First-principles data

With RPBE, we obtain for diffusion of titanium in bulk ruthenium (remark: the same calculation in r2SCAN missed its lab check) an activation energy for migration of the Ti–vacancy pair on Ru sites of 2.13 eV.